Computed values

Ge(100)-(2×1), with one Cl on each dimer atom, etch step Br(g) → Br (on the site's own Ge), with none of the surface's bonds parted (the first reaction of Br• near the Ge-Ge dimer bond of (*Ge)2(*GeCl)GeCl), 1.28 nm² cell / rev-vdW-DF2//r2SCAN+rVV10 (remark: r2SCAN+rVV10 missed its lab check on barriers; a barrierless path may exist; another bond may react more easily; its electronic state is in doubt; semilocal DFT tends to lower or remove radicals' barriers; the etchant has already bound at the start; the saddle may be that of another motion) / forward activation energy, relative to the initial state (IS): 0.06 eV
silicon, substitutional Sb dopant next to a substitutional Au dopant, charge +1, spin 1/2, about Cs symmetry, nucleus: Au with 3 Si at 2.41 to 2.42 Å and 1 Sb at 2.61 Å, part of the defect, 2.42 Å from the atom with the most spin / PBEsol on HSE06 geometries (remark: transition-metal guests' couplings missed their lab check; the ground state is unsure) / ¹⁹⁷Au isotropic hyperfine coupling constant: -10.3 MHz / ¹⁹⁷Au anisotropic hyperfine coupling b (A_∥ = a + 2b): 15.0 MHz
cubic niobium in Im-3m, randomly placed interstitial F atoms, defect-to-lattice-site ratio 6.0:100 / r2SCAN on PBEsol geometries / Fermi-level DOS per atom: 1.0 states/(eV atom)
indium zinc oxide (amorphous, 2 In per 1 Zn), In atom (bonded to 6 O at 2.11 to 2.33 Å), undefected host, quenched structure no. 7 / r2SCAN with semicore states (remark: such values missed their lab check, which had only other elements; a learned potential made the glass) / nuclear quadrupole interaction constant C_Q(¹¹⁵In): 203 MHz
gaseous As(vinyl)3, name: trivinylarsine / G0W0@ωB97X-D3(BJ)//ωB97X-D3(BJ) (remark: not checked against measurements) / vertical ionization energy from occupied level 13 (counted from the HOMO, degenerate levels as one): 20.6 eV / vertical ionization energy from occupied level 14 (counted from the HOMO, degenerate levels as one): 24.1 eV / vertical ionization energy from occupied level 15 (counted from the HOMO, degenerate levels as one): 24.7 eV
single adatom of Mg at a step of type A (square microfacet) on Ti(0001) / transition-state theory on RPBE with PBEsol's prefactor (remark: the same calculation in r2SCAN+rVV10 missed its lab check on barriers; the prefactor is assumed, and may be tenfold off) / step-edge exchange rate per path for adatom descent at 25 °C: 0.0045 s⁻¹ / step-edge exchange rate per path for adatom descent at 100 °C: 4.4 s⁻¹ / step-edge exchange rate per path for adatom descent at 250 °C: 11000 s⁻¹ / step-edge exchange rate per path for adatom descent at 400 °C: 860000 s⁻¹
C in Fd-3m, N on C's site next to Sn on C's site, charge 0, Cs symmetry, atom: the defect's N, with 2 C and 1 Sn as neighbours / r²SCAN / Einstein frequency along the stiffest axis (all other atoms fixed): 1072 1/cm / Einstein-oscillator wavenumber ν̃_E for one atom vibrating along its second-stiffest axis in an otherwise rigid lattice: 1036 1/cm / single-atom vibrational frequency in the softest direction with all other atoms frozen: 677 1/cm
the aqueous cleavage of the Sn-O bond of Sn(OH)3-OSn(OH)3 (a cluster model of SnO2) by water, 6 further explicit waters, in pure water, hydrolysis / ωB97M-V/SMD//B3LYP-D4 (remark: this method missed its lab check; a structure keeps a stray imaginary mode; the metal has fewer neighbors than in many solids, so may react far more easily than its film; the metal may hold too few waters; ωB97M-V's barriers on metals are below measured ones; forms with a further bridge, which can be much lower, were left out) / gas-phase electronic energy component of the Gibbs free energy of activation at 25 °C: 51.1 kJ mol⁻¹ / solvation part of ΔG_act (continuum model, T = 25 °C): -0.6 kJ mol⁻¹ / zero-point correction to the Gibbs free energy barrier at 25 °C: 2.8 kJ mol⁻¹ / ΔH‡_thermal (25 °C, excl. ZPE): -2.6 kJ mol⁻¹ / activation entropy term −TΔS‡ at 25 °C: 6.1 kJ mol⁻¹
clean tungsten (110) surface, reaction Et* → CH2=CH2* + H* (ligand's decomposition on a metal; following C2H6 → Et* + H), slab model with a 1.13 nm² lateral cell / transition-state theory on r2SCAN+rVV10 / log10[k(100 °C)/s⁻¹]: 10.9 / log10[k(200 °C)/s⁻¹]: 11.3 / log10[k(300 °C)/s⁻¹]: 11.6 / log10[k(400 °C)/s⁻¹]: 11.8
fluorinated alpha-Al2O3(0001), 10.2 F/nm², ligand transfer F* + B(CH3)3 → CH3* + BF(CH3)2, which hands CH3 to a top Al atom (originally bonded to 2 O and 2 F), periodic surface cell, 1.37 nm² in area / transition-state theory on rev-vdW-DF2//r2SCAN+rVV10 (remark: r2SCAN+rVV10 missed its lab check on barriers; the starting site has a lower form) / base-10 logarithm of the forward rate per unoccupied site in s⁻¹, from the gas at 1 Torr, 150 °C: -2.4 / base-10 logarithm of the forward rate per unoccupied site in s⁻¹, from the gas at 1 Torr, 250 °C: -1.9 / base-10 logarithm of the forward rate per unoccupied site in s⁻¹, from the gas at 1 Torr, 350 °C: -1.6 / lg(k/s⁻¹) at 150 °C, reactant already adsorbed: 7.4 / lg(k/s⁻¹) at 250 °C, reactant already adsorbed: 8.2 / lg(k/s⁻¹) at 350 °C, reactant already adsorbed: 8.7
orthorhombic titanium disilicide in Cmcm, Ti-site Cd, rich limits from the elemental reference phases or the onset of spontaneous vacancy formation, neglecting secondary compound phases / optB86b-vdW on r2SCAN geometries (remark: not checked against measurements) / dissolution energy of Cd from bulk Cd (Ti-rich): 5.09 eV / dissolution energy of Cd from bulk Cd (Si-rich): 3.40 eV
wurtzite-structure Al0.75Sc0.25N with 6.25% cation-site occupancy by zirconium and 2.08% charge-compensating metal-site vacancies, (0001) film, in-plane biaxial strain +1%, a single quasi-random Al32Sc12Zr3N48 configuration, best (lowest) unconstrained path found for reversing P in 48 f.u. / HSE06 on r2SCAN+rVV10 geometries / computed VBM–CBM gap (at the transition state): 3.52 eV